Calculations on calcium zirconium lead oxide (CaZrPbO5) in P-1 (+2.4% uniaxial deformation along [100], cell otherwise fixed) with r2SCAN yield a static permittivity of 43.